Calculated properties

- Y₂Rh₃Ge [R-3m, #166], geometry optimized at the r²SCAN level: r2SCAN + Boltzmann transport with a constant relaxation time (remark: this method missed its lab check on Hall coefficients for a constant mean free path; so anisotropic that a polycrystal's value can lie far from the mean) normal Hall coefficient at 295 K (low field along a, negative for n-type conduction) -1.50 ×10⁻¹⁰ m³/C, 295 K low-field ordinary Hall coefficient (B along c, electrons negative, holes positive) 3.08 ×10⁻¹⁰ m³/C, 295 K ordinary Hall coeff. (low field, avg. over directions, − for electrons, + for holes) 0.027 ×10⁻¹⁰ m³/C
- PbTaS2 [P63/mmc], r2SCAN structure: LAK + Boltzmann transport with a constant mean free path (remark: the same calculation in r2SCAN missed its lab check; may not be converged; so anisotropic that a polycrystal's value can lie far from the mean) normal Hall coefficient at 295 K (low field along a, negative for n-type conduction) 10.7 ×10⁻¹⁰ m³/C, 295 K low-field ordinary Hall coefficient (B along c, electrons negative, holes positive) 5.95 ×10⁻¹⁰ m³/C, 295 K ordinary Hall coeff. (low field, avg. over directions, − for electrons, + for holes) 9.11 ×10⁻¹⁰ m³/C
- Sr₅Al₉ [R-3m, #166], geometry optimized at the r²SCAN level: r2SCAN+SOC + Boltzmann transport with a constant mean free path (remark: the same calculation in r2SCAN missed its lab check; so anisotropic that a polycrystal's value can lie far from the mean) normal Hall coefficient at 295 K (low field along a, negative for n-type conduction) 6.22 ×10⁻¹⁰ m³/C, 295 K low-field ordinary Hall coefficient (B along c, electrons negative, holes positive) 3.00 ×10⁻¹⁰ m³/C, 295 K ordinary Hall coeff. (low field, avg. over directions, − for electrons, + for holes) 5.15 ×10⁻¹⁰ m³/C
- Cu3Au-type NaPb₃, geometry optimized at the r²SCAN level: LAK + Boltzmann transport with a constant relaxation time (remark: the same calculation in r2SCAN missed its lab check on Hall coefficients for a constant mean free path) ordinary low-field Hall coefficient R_H at 295 K (negative for electrons) -1.10 ×10⁻¹⁰ m³/C
- Pd₃Bi [Pmma, #51], r²SCAN geometry, cell setting with c < b < a: r2SCAN+SOC + Boltzmann transport with a constant mean free path (remark: the same calculation in r2SCAN missed its lab check; a component's sign depends on the scattering that is assumed) normal Hall coefficient at 295 K (low field along a, negative for n-type conduction) -0.284 ×10⁻¹⁰ m³/C, ordinary R_H at 295 K (H ∥ b, low-field limit, negative if electron-like) -4.38 ×10⁻¹⁰ m³/C, 295 K low-field ordinary Hall coefficient (B along c, electrons negative, holes positive) -0.917 ×10⁻¹⁰ m³/C, 295 K ordinary Hall coeff. (low field, avg. over directions, − for electrons, + for holes) -1.86 ×10⁻¹⁰ m³/C
- PdBi2 [I4/mmm], r2SCAN structure: r2SCAN+SOC + Boltzmann transport with a constant mean free path (remark: the same calculation in r2SCAN missed its lab check; without dispersion, so weakly bound layers or chains may lie too far apart; the lattice has imaginary phonons at 295 K in one or more functionals) normal Hall coefficient at 295 K (low field along a, negative for n-type conduction) -5.86 ×10⁻¹⁰ m³/C, 295 K low-field ordinary Hall coefficient (B along c, electrons negative, holes positive) -4.44 ×10⁻¹⁰ m³/C, 295 K ordinary Hall coeff. (low field, avg. over directions, − for electrons, + for holes) -5.39 ×10⁻¹⁰ m³/C
- Li₂Pd₃B [P4₃32, #212], geometry optimized at the r²SCAN level: r2SCAN+SOC + Boltzmann transport with a constant mean free path (remark: the same calculation in r2SCAN missed its lab check) ordinary low-field Hall coefficient R_H at 295 K (negative for electrons) -6.43 ×10⁻¹⁰ m³/C
- Lu₂MgGe₂ [P4/mbm, #127], geometry optimized at the r²SCAN level: PBEsol + Boltzmann transport with a constant mean free path (remark: the same calculation in r2SCAN missed its lab check) normal Hall coefficient at 295 K (low field along a, negative for n-type conduction) -0.940 ×10⁻¹⁰ m³/C, 295 K low-field ordinary Hall coefficient (B along c, electrons negative, holes positive) 15.3 ×10⁻¹⁰ m³/C, 295 K ordinary Hall coeff. (low field, avg. over directions, − for electrons, + for holes) 4.48 ×10⁻¹⁰ m³/C
- B2 RhAl [Pm-3m]: r2SCAN + Boltzmann transport with electron-phonon scattering (remark: this method missed its lab check on Hall coefficients for a constant mean free path) ordinary low-field Hall coefficient R_H at 295 K (negative for electrons) 2.39 ×10⁻¹⁰ m³/C, Hall mobility limited by electron-phonon scattering at T = 295 K 58 cm² V⁻¹ s⁻¹
- HfNi3 [P63/mmc], r2SCAN structure: r2SCAN + Boltzmann transport with a constant relaxation time (remark: this method missed its lab check on Hall coefficients for a constant mean free path; the mean Hall coefficient's sign depends on the scattering that is assumed; so anisotropic that a polycrystal's value can lie far from the mean) normal Hall coefficient at 295 K (low field along a, negative for n-type conduction) 24.3 ×10⁻¹⁰ m³/C, 295 K low-field ordinary Hall coefficient (B along c, electrons negative, holes positive) 50.5 ×10⁻¹⁰ m³/C, 295 K ordinary Hall coeff. (low field, avg. over directions, − for electrons, + for holes) 33.0 ×10⁻¹⁰ m³/C
- LiAu₃Sn₄ [P6₃mc, #186], geometry optimized at the r²SCAN level: PBEsol + Boltzmann transport with a constant relaxation time (remark: the same calculation in r2SCAN missed its lab check on Hall coefficients for a constant mean free path; so anisotropic that a polycrystal's value can lie far from the mean) normal Hall coefficient at 295 K (low field along a, negative for n-type conduction) 2.30 ×10⁻¹⁰ m³/C, 295 K low-field ordinary Hall coefficient (B along c, electrons negative, holes positive) 5.11 ×10⁻¹⁰ m³/C, 295 K ordinary Hall coeff. (low field, avg. over directions, − for electrons, + for holes) 3.24 ×10⁻¹⁰ m³/C
- kingstonite (Rh₃S₄) [C2/m, #12], relaxed using the r2SCAN functional, c the shortest axis and b the longest: LAK + Boltzmann transport with a constant relaxation time (remark: the same calculation in r2SCAN missed its lab check on Hall coefficients for a constant mean free path; the mean Hall coefficient's sign depends on the scattering that is assumed) 295 K ordinary Hall coeff. (low field, avg. over directions, − for electrons, + for holes) -3.23 ×10⁻¹⁰ m³/C
- LaNi2AsN [Cmcm], r2SCAN structure, axes a < c < b: LAK + Boltzmann transport with a constant mean free path (remark: the same calculation in r2SCAN missed its lab check; a component's sign depends on the scattering that is assumed) normal Hall coefficient at 295 K (low field along a, negative for n-type conduction) 1.30 ×10⁻¹⁰ m³/C, ordinary R_H at 295 K (H ∥ b, low-field limit, negative if electron-like) -0.302 ×10⁻¹⁰ m³/C, 295 K low-field ordinary Hall coefficient (B along c, electrons negative, holes positive) -0.849 ×10⁻¹⁰ m³/C, 295 K ordinary Hall coeff. (low field, avg. over directions, − for electrons, + for holes) 0.050 ×10⁻¹⁰ m³/C
- Sr₂Nb₅O₉ [P4/mmm, #123], geometry optimized at the r²SCAN level: r2SCAN + Boltzmann transport with a constant mean free path (remark: this method missed its lab check; so anisotropic that a polycrystal's value can lie far from the mean) normal Hall coefficient at 295 K (low field along a, negative for n-type conduction) -2.79 ×10⁻¹⁰ m³/C, 295 K low-field ordinary Hall coefficient (B along c, electrons negative, holes positive) -4.11 ×10⁻¹⁰ m³/C, 295 K ordinary Hall coeff. (low field, avg. over directions, − for electrons, + for holes) -3.23 ×10⁻¹⁰ m³/C
- La₃GaBr₃ [Pm-3m, #221], geometry optimized at the r²SCAN level: PBEsol + Boltzmann transport with a constant relaxation time (remark: the same calculation in r2SCAN missed its lab check on Hall coefficients for a constant mean free path; without dispersion, so weakly bound layers or chains may lie too far apart) ordinary low-field Hall coefficient R_H at 295 K (negative for electrons) -1.37 ×10⁻¹⁰ m³/C
- Sc3OsC4 [C2/m], r2SCAN structure, axes b < c < a: r2SCAN + Boltzmann transport with a constant relaxation time (remark: this method missed its lab check on Hall coefficients for a constant mean free path; may not be converged; so anisotropic that a polycrystal's value can lie far from the mean) 295 K ordinary Hall coeff. (low field, avg. over directions, − for electrons, + for holes) 1.87 ×10⁻¹⁰ m³/C
- Li2CuSn [F-43m], r2SCAN structure: r2SCAN+SOC + Boltzmann transport with a constant relaxation time (remark: the same calculation in r2SCAN missed its lab check on Hall coefficients for a constant mean free path) ordinary low-field Hall coefficient R_H at 295 K (negative for electrons) 1.79 ×10⁻¹⁰ m³/C
- YMgPd [P-62m, #189], geometry optimized at the r²SCAN level: HSE06 + Boltzmann transport with a constant mean free path (remark: the same calculation in r2SCAN missed its lab check; the mean Hall coefficient's sign depends on the scattering that is assumed; so anisotropic that a polycrystal's value can lie far from the mean) normal Hall coefficient at 295 K (low field along a, negative for n-type conduction) -0.367 ×10⁻¹⁰ m³/C, 295 K low-field ordinary Hall coefficient (B along c, electrons negative, holes positive) -0.201 ×10⁻¹⁰ m³/C, 295 K ordinary Hall coeff. (low field, avg. over directions, − for electrons, + for holes) -0.312 ×10⁻¹⁰ m³/C
- Heusler LiPd₂Ge [Fm-3m, #225], geometry optimized at the r²SCAN level: r2SCAN + Boltzmann transport with a constant relaxation time (remark: this method missed its lab check on Hall coefficients for a constant mean free path; the lattice has imaginary phonons at 295 K in one or more functionals) ordinary low-field Hall coefficient R_H at 295 K (negative for electrons) 0.313 ×10⁻¹⁰ m³/C
- C15 LaNi₂, geometry optimized at the r²SCAN level: HSE06 + Boltzmann transport with a constant relaxation time (remark: the same calculation in r2SCAN missed its lab check on Hall coefficients for a constant mean free path) ordinary low-field Hall coefficient R_H at 295 K (negative for electrons) 3.75 ×10⁻¹⁰ m³/C
- Li4RhH4 [I4/m], r2SCAN structure: r2SCAN+SOC + Boltzmann transport with a constant mean free path (remark: the same calculation in r2SCAN missed its lab check; a component's sign depends on the scattering that is assumed) normal Hall coefficient at 295 K (low field along a, negative for n-type conduction) -0.470 ×10⁻¹⁰ m³/C, 295 K low-field ordinary Hall coefficient (B along c, electrons negative, holes positive) -9.06 ×10⁻¹⁰ m³/C, 295 K ordinary Hall coeff. (low field, avg. over directions, − for electrons, + for holes) -3.33 ×10⁻¹⁰ m³/C
- ScPtGa [Pnma, #62], r2SCAN-optimized geometry with lattice parameters b < a < c: LAK + Boltzmann transport with a constant relaxation time (remark: the same calculation in r2SCAN missed its lab check on Hall coefficients for a constant mean free path; a component's sign depends on the scattering that is assumed; so anisotropic that a polycrystal's value can lie far from the mean) normal Hall coefficient at 295 K (low field along a, negative for n-type conduction) 5.75 ×10⁻¹⁰ m³/C, ordinary R_H at 295 K (H ∥ b, low-field limit, negative if electron-like) 1.93 ×10⁻¹⁰ m³/C, 295 K low-field ordinary Hall coefficient (B along c, electrons negative, holes positive) 1.26 ×10⁻¹⁰ m³/C, 295 K ordinary Hall coeff. (low field, avg. over directions, − for electrons, + for holes) 2.98 ×10⁻¹⁰ m³/C
- TaRhP [Pnma], r2SCAN structure, axes b < a < c: PBEsol + Boltzmann transport with a constant relaxation time (remark: the same calculation in r2SCAN missed its lab check on Hall coefficients for a constant mean free path) normal Hall coefficient at 295 K (low field along a, negative for n-type conduction) -0.952 ×10⁻¹⁰ m³/C, ordinary R_H at 295 K (H ∥ b, low-field limit, negative if electron-like) -3.98 ×10⁻¹⁰ m³/C, 295 K low-field ordinary Hall coefficient (B along c, electrons negative, holes positive) -0.259 ×10⁻¹⁰ m³/C, 295 K ordinary Hall coeff. (low field, avg. over directions, − for electrons, + for holes) -1.73 ×10⁻¹⁰ m³/C
- SrAu2Si2 [I4/mmm], r2SCAN structure: HSE06 + Boltzmann transport with a constant relaxation time (remark: the same calculation in r2SCAN missed its lab check on Hall coefficients for a constant mean free path) normal Hall coefficient at 295 K (low field along a, negative for n-type conduction) 0.149 ×10⁻¹⁰ m³/C, 295 K low-field ordinary Hall coefficient (B along c, electrons negative, holes positive) -0.252 ×10⁻¹⁰ m³/C, 295 K ordinary Hall coeff. (low field, avg. over directions, − for electrons, + for holes) 0.015 ×10⁻¹⁰ m³/C
- Mo₅As₄ [I4/m, #87], geometry optimized at the r²SCAN level: r2SCAN+SOC + Boltzmann transport with a constant mean free path (remark: the same calculation in r2SCAN missed its lab check; a component's sign depends on the scattering that is assumed; so anisotropic that a polycrystal's value can lie far from the mean) normal Hall coefficient at 295 K (low field along a, negative for n-type conduction) -2.46 ×10⁻¹⁰ m³/C, 295 K low-field ordinary Hall coefficient (B along c, electrons negative, holes positive) 4.40 ×10⁻¹⁰ m³/C, 295 K ordinary Hall coeff. (low field, avg. over directions, − for electrons, + for holes) -0.176 ×10⁻¹⁰ m³/C
- Y2Al [Pnma], r2SCAN structure, axes b < a < c: r2SCAN+SOC + Boltzmann transport with a constant relaxation time (remark: the same calculation in r2SCAN missed its lab check on Hall coefficients for a constant mean free path) normal Hall coefficient at 295 K (low field along a, negative for n-type conduction) 0.554 ×10⁻¹⁰ m³/C, ordinary R_H at 295 K (H ∥ b, low-field limit, negative if electron-like) 1.63 ×10⁻¹⁰ m³/C, 295 K low-field ordinary Hall coefficient (B along c, electrons negative, holes positive) -9.61 ×10⁻¹⁰ m³/C, 295 K ordinary Hall coeff. (low field, avg. over directions, − for electrons, + for holes) -2.47 ×10⁻¹⁰ m³/C
- SrAl₂Ge₂ [P-3m1, #164], geometry optimized at the r²SCAN level: PBEsol + Boltzmann transport with a constant mean free path (remark: the same calculation in r2SCAN missed its lab check; it has a gap, or nearly one, in some functional, so may be no metal; the mean Hall coefficient's sign depends on the scattering that is assumed; so anisotropic that a polycrystal's value can lie far from the mean) normal Hall coefficient at 295 K (low field along a, negative for n-type conduction) -12.2 ×10⁻¹⁰ m³/C, 295 K low-field ordinary Hall coefficient (B along c, electrons negative, holes positive) -15.5 ×10⁻¹⁰ m³/C, 295 K ordinary Hall coeff. (low field, avg. over directions, − for electrons, + for holes) -13.3 ×10⁻¹⁰ m³/C
- Y₂Ni₂Sn [Immm, #71], r2SCAN-relaxed structure, a < b < c: r2SCAN+SOC + Boltzmann transport with a constant mean free path (remark: the same calculation in r2SCAN missed its lab check; a component's sign depends on the scattering that is assumed) normal Hall coefficient at 295 K (low field along a, negative for n-type conduction) -2.31 ×10⁻¹⁰ m³/C, ordinary R_H at 295 K (H ∥ b, low-field limit, negative if electron-like) -3.78 ×10⁻¹⁰ m³/C, 295 K low-field ordinary Hall coefficient (B along c, electrons negative, holes positive) 0.878 ×10⁻¹⁰ m³/C, 295 K ordinary Hall coeff. (low field, avg. over directions, − for electrons, + for holes) -1.74 ×10⁻¹⁰ m³/C
- YCu₂Sn₂ [P4/nmm, #129], geometry optimized at the r²SCAN level: r2SCAN + Boltzmann transport with a constant mean free path (remark: this method missed its lab check; the bands' parts of the mean Hall coefficient nearly cancel, so unequal scattering could change even its sign) normal Hall coefficient at 295 K (low field along a, negative for n-type conduction) 1.59 ×10⁻¹⁰ m³/C, 295 K low-field ordinary Hall coefficient (B along c, electrons negative, holes positive) 2.75 ×10⁻¹⁰ m³/C, 295 K ordinary Hall coeff. (low field, avg. over directions, − for electrons, + for holes) 1.98 ×10⁻¹⁰ m³/C
- KNb₄O₆ [P4/mmm, #123], geometry optimized at the r²SCAN level: LAK + Boltzmann transport with a constant relaxation time (remark: the same calculation in r2SCAN missed its lab check on Hall coefficients for a constant mean free path) normal Hall coefficient at 295 K (low field along a, negative for n-type conduction) 1.03 ×10⁻¹⁰ m³/C, 295 K low-field ordinary Hall coefficient (B along c, electrons negative, holes positive) 4.05 ×10⁻¹⁰ m³/C, 295 K ordinary Hall coeff. (low field, avg. over directions, − for electrons, + for holes) 2.04 ×10⁻¹⁰ m³/C
- BaSb3 [C2/m], r2SCAN structure, axes c < b < a: LAK + Boltzmann transport with a constant relaxation time (remark: the same calculation in r2SCAN missed its lab check on Hall coefficients for a constant mean free path; without dispersion, so weakly bound layers or chains may lie too far apart; its Fermi surface is small, so slight doping could change this greatly; the mean Hall coefficient's sign depends on the scattering that is assumed; so anisotropic that a polycrystal's value can lie far from the mean) 295 K ordinary Hall coeff. (low field, avg. over directions, − for electrons, + for holes) 2.79 ×10⁻¹⁰ m³/C
- antiperovskite Sc₃PbB, geometry optimized at the r²SCAN level: PBEsol + Boltzmann transport with a constant relaxation time (remark: the same calculation in r2SCAN missed its lab check on Hall coefficients for a constant mean free path; the mean Hall coefficient's sign depends on the scattering that is assumed) ordinary low-field Hall coefficient R_H at 295 K (negative for electrons) -24.3 ×10⁻¹⁰ m³/C